Calculated properties

bare Mo(110), reaction Mo(CO)6 → Mo(CO)5* + CO* at a full inhibitor layer of (dimethylamino)trimethylsilane (bound by SiMe3(NMe2) → SiC5H14N* + ½ H2; 2.0 per nm²), 1.54 nm² cell, gas at 10 Pa by transition-state theory on optB88-vdW//r2SCAN+rVV10 (remark: not checked against measurements; from a constrained structure, not a true saddle; its electronic state is in doubt; the inhibitors move aside, over an unknown barrier; the rate leaves out the wait in a deeper state, so may be far too fast; the top may be a constrained point on the way into the layer; with estimated vibrations) → Arrhenius E_a of the reaction from the adsorbed state at 250 °C 0.67 eV, log10 of the rate constant from the adsorbed state in s⁻¹ at 250 °C 2.9
clean (100)-oriented TiN surface, reaction [C6H6N]* + WCl5 → Cl* + [C6H6N]WCl4 at a full inhibitor layer of aniline (bound by aniline → C6H6N* + ½ H2; 4.5 per nm²), 1.78 nm² cell, gas at 10 Pa by transition-state theory on rev-vdW-DF2//r2SCAN+rVV10 (remark: not checked against measurements; from a constrained structure, not a true saddle; its electronic state is in doubt; the adsorbed precursor is ionized, so this holds only at about one per cell; the top may be a constrained point on the way into the layer; with estimated vibrations) → Arrhenius E_a of the reaction from the adsorbed state at 400 °C 2.02 eV, log10 of the rate constant from the adsorbed state in s⁻¹ at 400 °C -4.1